Relaxed structures from a DFT study of a neutral O atom on As's site in clean AlAs(110)

They can include metastable forms and reference structures, such as a clean host or a free molecule. Learned potentials proposed many of the starting structures, and made any amorphous part.

A slab (Al54As53H12O, net moment 1 μB), relaxed in r2SCAN+rVV10 with the first 24 atoms held:
120
Lattice="12.0183 0 0 0 11.331 0 0 0 30" pbc="T T F"
H 0 0.912 6
H 4.006 0.912 6
H 8.012 0.912 6
H 2.003 3.366 6.041
H 6.009 3.366 6.041
H 10.015 3.366 6.041
H 0 6.578 6
H 4.006 6.578 6
H 8.012 6.578 6
H 2.003 9.031 6.041
H 6.009 9.031 6.041
H 10.015 9.031 6.041
Al 0 0 7.29
Al 4.006 0 7.29
Al 8.012 0 7.29
As 2.003 4.249 7.29
As 6.009 4.249 7.29
As 10.015 4.249 7.29
Al 0 5.665 7.29
Al 4.006 5.665 7.29
Al 8.012 5.665 7.29
As 2.003 9.915 7.29
As 6.009 9.915 7.29
As 10.015 9.915 7.29
Al 10.015 2.727 9.249
Al 2.009 8.403 9.228
Al 6.003 8.403 9.228
Al 10.015 8.388 9.237
As 0.032 1.344 9.339
As 7.98 1.344 9.339
As 4.006 1.354 9.317
Al 2.036 2.804 9.296
Al 5.976 2.804 9.296
As 0.004 6.984 9.326
As 4.006 6.994 9.334
As 8.008 6.984 9.326
As 2.028 9.782 11.249
As 5.984 9.782 11.249
As 10.015 4.125 11.268
As 2.089 4.255 11.335
As 5.923 4.255 11.335
Al 0.004 5.538 11.305
Al 8.008 5.538 11.305
As 10.015 9.785 11.254
Al 0.01 11.19 11.291
Al 4.006 11.225 11.264
Al 8.002 11.19 11.291
Al 4.006 5.881 11.522
O 4.006 7.368 12.707
Al 2.343 8.211 13.119
Al 5.669 8.211 13.119
Al 10.015 8.33 13.242
As 0.018 1.274 13.272
As 4.006 1.276 13.279
As 7.994 1.274 13.272
Al 2.016 2.709 13.26
Al 5.996 2.709 13.26
Al 10.015 2.673 13.257
As 0.125 6.97 13.268
As 7.887 6.97 13.268
As 10.015 4.099 15.245
Al 0.016 5.505 15.24
Al 7.996 5.505 15.239
As 2.083 9.632 15.163
As 5.929 9.632 15.163
As 10.015 9.728 15.245
Al 0.05 11.083 15.196
Al 7.962 11.083 15.196
As 1.989 4.057 15.296
As 6.023 4.057 15.296
Al 4.006 5.434 15.287
Al 4.006 11.147 15.254
As 0.01 1.177 17.209
As 8.002 1.177 17.209
Al 10.015 2.61 17.217
As 0.002 6.903 17.246
As 8.01 6.903 17.246
Al 2.018 8.304 17.242
Al 5.994 8.304 17.242
As 4.006 1.222 17.254
Al 1.993 2.621 17.283
Al 6.019 2.621 17.283
As 4.006 6.877 17.258
Al 10.015 8.314 17.262
As 10.015 4.008 19.248
Al 4.006 5.446 19.24
Al 8.019 5.457 19.22
Al 12.012 5.457 19.22
Al -0.001 11.123 19.225
Al 4.006 11.128 19.237
Al 8.013 11.123 19.225
As 1.997 4.026 19.291
As 6.016 4.026 19.291
As 2.005 9.696 19.265
As 6.007 9.697 19.265
As 10.015 9.695 19.288
As 0 1.23 21.234
As 4.006 1.234 21.249
As 8.012 1.23 21.234
As 4.006 6.891 21.246
As 8.015 6.889 21.235
As 12.015 6.889 21.235
Al 10.015 2.654 21.335
Al 2.001 8.314 21.335
Al 6.011 8.314 21.335
Al 2.001 2.655 21.363
Al 6.011 2.655 21.363
Al 10.015 8.315 21.354
Al 0.002 5.046 22.798
Al 4.006 5.05 22.812
Al 8.01 5.046 22.798
Al 4.006 10.707 22.794
Al 8.015 10.711 22.791
Al 12.016 10.711 22.791
As 2.002 3.886 23.493
As 6.01 3.886 23.493
As 10.015 3.88 23.468
As 2 9.544 23.466
As 6.012 9.544 23.466
As 10.015 9.549 23.482
